First-principles data

r²SCAN, with a core hole run on hexagonal Lu2PdSi3 (P63/mmc) finished: site-averaged palladium 3d5/2 XPS binding energy calculated with a core hole = 337.56 eV, largest Pd 3d5/2 core-level shift between any two sites = 0.00 eV